Calculated properties

Li3LaAg4 in C2/m was studied in optPBE-vdW, where its density of states within about 0.4 eV of the Fermi energy equals 0.443 states/eV per atom.